Calculated properties

Q: What does r2SCAN with spin-orbit coupling, by independent particles and with the shift to HSE06's gap, at long wavelengths give for Ag2BeSnTe4 in I-4 (gap: HSE06, wavelength: 589, thickness: 500)?
A: The long-wave refractive index by independent particles with spin-orbit coupling is 3.18 and the long-wave birefringence by independent particles with spin-orbit coupling is 0.031.